Mo(110), with half a layer of O in threefold hollows (2×1), surface Mo atom (bonded to O and 10 Mo, and to N of the adsorbate; 1.1 Å below the adsorbate-free surface's top heavy atom) beside intact adsorbed imidazole, coverage 0.89 per nm² / r2SCAN ΔSCF on r2SCAN+rVV10 geometries (remark: its lab check passed, but had no case like this; at best metastable, as a reacted form is lower) / core-level Mo 3d5/2 binding energy (from the Fermi level, calibrated to one measured line) 228.12 eV / core-level Mo 3d5/2 binding-energy shift (relative to the substrate's own line) 0.23 eV / initial-state part of the Mo 3d5/2 shift (relative to the substrate's own line) 0.36 eV / final-state (screening) part of the Mo 3d5/2 shift (relative to the substrate's own line) -0.13 eV